DFT results

Compound & Case & Theory & Remark & Segregation energy from the film's middle (negative if favorable) [eV per In] \\
\hline
a free-standing (-111) film of 6 cation layers cut from monoclinic (P21/c) HfO2 & bare, doped with 2 In for Hf and 1 O vacancy per 44 Å² cell, dopants in the second cation layer & one-shot HSE06 on r²SCAN+rVV10 orbitals and geometries & the same calculation in r2SCAN+rVV10 missed its lab check & -0.038 \\